First-principles data

| formula | space group | theory | volume [Å^3/atom] |
|---|---|---|---|
| LuHfS2 | P63/mmc | DFT-PBE | 18.4 |